With Stillinger-Weber (force field), we obtain for an ultrathin sheet of MoWTe<sub>4</sub> (biaxially strained in plane by -2%) a lowest ω<sub>opt</sub>(Γ) (< 0 if imaginary) of 88.08 1/cm.

Calculations on L12 TiPd3 (space group Pm-3m) (on the lattice of TiZn3) with GGA-PBEsol yield a lowest ω<sub>opt</sub>(Γ) (< 0 if imaginary) of 145.1 1/cm.

Calculations on V<sub>2</sub>Ti (space group Fd-3m) with PET-OMat-S (machine-learned potential) yield a lowest ω<sub>opt</sub>(Γ) (< 0 if imaginary) of 51.86 1/cm.

With PET-OMAD-S (machine-learned potential), we obtain for AlGa<sub>2</sub>As<sub>2</sub>Sb (space group Imm2) a lowest ω<sub>opt</sub>(Γ) (< 0 if imaginary) of 64.20 1/cm.

With PET-OMAD-S (machine-learned potential), we obtain for B2 MgAg (space group Pm-3m) (+3% biaxial strain in the (001) plane) a lowest ω<sub>opt</sub>(Γ) (< 0 if imaginary) of 196.4 1/cm.

With PET-OMat-S (machine-learned potential), we obtain for GaSc<sub>2</sub>Y<sub>2</sub>N<sub>5</sub> (space group R3m) a lowest ω<sub>opt</sub>(Γ) (< 0 if imaginary) of 61.75 1/cm.

With EAM (force field), we obtain for Ag2Cu2Al (space group Immm) a lowest ω<sub>opt</sub>(Γ) (< 0 if imaginary) of 55.15 1/cm.

With SevenNet-0 (machine-learned potential), we obtain for Mg2HfZrO6 (space group Fm-3m) a lowest ω<sub>opt</sub>(Γ) (< 0 if imaginary) of -281.4 1/cm.